Calculated properties

At the r²SCAN molecular dynamics level, one impact of a neutral 12 eV He atom on p(2×2) asymmetric-dimer model of clean Si(100) (incident along the normal, aimed at a point 0.1 Å from the middle of the widest gap between the top atoms, on a line that passes 2.00 Å from Si 1.4 Å below the top and 0.10 Å from Si 2.7 Å below the top, slab at 0 K, depths below the host's highest atom, negative above it) (remark: one trajectory, not a mean) shows a depth z of the projectile 0.5 fs into the simulation of -0.82 Å, a depth z of the projectile 3.3 fs into the simulation of -0.17 Å, a depth z of the projectile 6 fs into the simulation of 0.48 Å, a depth z of the projectile 9 fs into the simulation of 1.12 Å, a depth z of the projectile 13.5 fs into the simulation of 1.70 Å and a depth z of the projectile 14.9 fs into the simulation of 1.67 Å.